Computed values

crystal	symmetry	theory	theoretical band gap [eV]
HfTeHI	Cm, #8	r2SCAN+D3(BJ)	1.68